{"compound": "tetragonal tungsten disilicide", "space_group": "I4/mmm, tetragonal", "system": "C11b-type, sheared along [100] on the (011) plane, remaining stresses relaxed to zero", "method": "r²SCAN", "lowest phonon frequency at 10.5% shear strain (small-supercell wavevectors, translational modes excluded, negative if imaginary) [THz]": 3.51, "lowest phonon frequency at 14% shear strain (small-supercell wavevectors, translational modes excluded, negative if imaginary) [THz]": 2.64}
{"compound": "rhombohedral lithium tantalate", "space_group": "R3c, rhombohedral", "system": "LiNbO3-type crystal, [2-1-10] shear loading on (0001), cell otherwise free to relax", "method": "r²SCAN", "minimum optical phonon frequency at Γ (12.2% shear strain, imaginary shown as negative) [THz]": 3.87}
{"compound": "cubic niobium", "space_group": "Im-3m, cubic", "system": "under [100] uniaxial tensile stress", "method": "r²SCAN", "remark": "past the first instability in r2SCAN", "lowest normal-mode frequency of a small supercell at tensile strain ε = 7.5% (centre-of-mass translations omitted, negative for an unstable mode) [THz]": 1.57, "lowest normal-mode frequency of a small supercell at tensile strain ε = 10% (centre-of-mass translations omitted, negative for an unstable mode) [THz]": 0.98, "lowest normal-mode frequency of a small supercell at tensile strain ε = 17.5% (centre-of-mass translations omitted, negative for an unstable mode) [THz]": -1.68}
{"compound": "cubic iridium", "space_group": "Fm-3m, cubic", "system": "under [221] uniaxial tensile stress", "method": "r²SCAN", "remark": "past the first instability in r2SCAN", "lowest normal-mode frequency of a small supercell at tensile strain ε = 7.5% (centre-of-mass translations omitted, negative for an unstable mode) [THz]": -0.77, "lowest normal-mode frequency of a small supercell at tensile strain ε = 8.8% (centre-of-mass translations omitted, negative for an unstable mode) [THz]": -1.66}